Simulation summary

[DFT-r2SCAN] Pt4CuAgGa2 in Cmmm, #65: mean distance from Ag to its 12 nearest neighbours = 2.775 Å